Lu4SO7 (Cm, #8) by DFT (PBEsol) -> electron effective mass 1.77 electron masses
Sr4Se3Te (Pmmm) by r2SCAN meta-GGA (remark: doubtful) -> electron effective mass 0.38 electron masses
CuI2Br (P21/m, #11) by PBEsol+D3 -> electron effective mass 1.65 electron masses
MgZnPbMnO6 (R3, #146) by r2SCAN meta-GGA -> electron effective mass 0.86 electron masses
Ca6SnSiNF (F-43m, #216) by r2SCAN+SOC -> electron effective mass 0.08 electron masses
Cs2ZnSnTe4 (I-42m, #121) by OFR2 -> electron effective mass 0.46 electron masses
Po2SO3 (Pn-3m, #224) by v2-sregTM -> electron effective mass 0.14 electron masses
Al2PBi (I-42d) by WC (remark: doubtful) -> electron effective mass 0.31 electron masses
Na4SiCN4 (C2/m, #12) by DFT (PBEsol) -> electron effective mass 0.57 electron masses
nickel(IV) oxide (NiO2) (P63mc, #186), isolated sheet, 4-layer stack by HSE06+D3 -> electron effective mass 0.73 electron masses
Ca3SiO (Imma, #74) by mBJ -> electron effective mass 0.14 electron masses
ordered AlP0.5As0.5 (I-42d, #122) by rSCAN (remark: doubtful) -> electron effective mass 0.32 electron masses
Ga3Al2P4Sb (Imm2, #44) by DFT-LDA -> electron effective mass 0.15 electron masses
Cs4AlGa3H8 (Cm, #8) by r2SCAN meta-GGA (remark: doubtful) -> electron effective mass 0.28 electron masses
Hf3ZrSe4H8 (R3m, #160) by r2SCAN meta-GGA (remark: doubtful) -> electron effective mass 0.33 electron masses
discandium trisulfide (Sc2S3) (P-3m1, #164), isolated sheet, 2-layer stack by DFT-LDA -> electron effective mass 0.85 electron masses
Cs2Na2Tl2BiSb (Pm, #6) by HSE06 hybrid DFT (remark: doubtful: the result may have an error that comes from the set-up or the analysis) -> electron effective mass 0.29 electron masses
CsThS2F (P21/m) by SOGGA (remark: doubtful) -> electron effective mass 1.00 electron masses
Ba3As2O2Se6 (P-3m1) by revTPSS -> electron effective mass 0.29 electron masses
Cs2RbTcO4 (I-42m) by vdW-DF2 -> electron effective mass 1.34 electron masses
GdBiO4 (P21/c, #14) by r2SCAN meta-GGA -> electron effective mass 0.38 electron masses
KSrBr3 (Cmcm) by MS-B86bl -> electron effective mass 0.39 electron masses
ScInSe2 (R-3m, #166) by TASK -> electron effective mass 0.81 electron masses
ZrGeSeTe3 (Cmc21) by rVV10 -> electron effective mass 0.40 electron masses
RbAlSe2 (Ama2) by AK13 -> electron effective mass 1.40 electron masses
PbCd3Se2S2 (Pmm2, #25) by WC -> electron effective mass 0.22 electron masses
Cs2SnCl3Br (I4mm) by r2SCAN+SOC -> electron effective mass 0.27 electron masses
K2SBrCl5 (I4mm, #107) by r2SCAN meta-GGA -> electron effective mass 0.48 electron masses
Li2HgSiSe4 (Pmn21, #31) by DFT (PBEsol) -> electron effective mass 0.19 electron masses
LaH2Cl (R-3m), sheet, 2 layers by rVV10 -> electron effective mass 2.03 electron masses
Sb6S3Se2Te4 (Cm, #8) by r2SCAN+D3(BJ) -> electron effective mass 0.16 electron masses
SrCdH4F8 (F222, #22) by DFT-LDA -> electron effective mass 0.61 electron masses